First-principles data

Crystal, Case, Functional, Remark, "Mean ICOHP per F–In bond, added F with 2 In neighbours [eV]", Mean fluorine–indium bond order (ICOBI) for added fluorine bound to 2 In
"initially bare bixbyite In2O3(111), after replacing 1.7 O per nm² by 2 F each", 1.78 nm² cell, r2SCAN+rVV10, from a provisional projection, -2.94, 0.31